DFT results

Within DFT-HSE06, a neutral Ta vacancy defect (site 2 of 4) in Ta4WC2N3 [P3m1, No. 156] (cell size N_atoms = 40) is found to have a DOS within ~0.4 eV of E_F of 0.166 states/eV per atom.

Within vdW-DF, a La dopant on a Ca site in Ba3CaPd [R-3m, No. 166] (1 in every 7 substituted) is found to have a DOS within ~0.4 eV of E_F of 0.970 states/eV per atom.